We ran r2SCAN meta-GGA on rhombohedral Sr2Mg(BO3)2 in #166 and found that its magnetic moment is 0.00 μB/atom.

When orthorhombic Y7C3OI6 in #51 is calculated with r2SCAN+rVV10, the magnetic moment is 0.00 μB/atom.

We ran r2SCAN meta-GGA on cubic SrTl3 in #221 and found that its magnetic moment is 0.00 μB/atom.

We ran r2SCAN+rVV10 on monoclinic RhReAs2Te2 in #7 and found that its magnetic moment is 0.00 μB/atom.